r2SCAN meta-GGA gives a neutral Br-on-Cl antisite in Mg4AsBr3Cl2 (P31m) (30-atom cell) a mean outward shift of the defect site's first shell of neighbours of 0.102 Å and a largest shift of a host atom of 0.102 Å.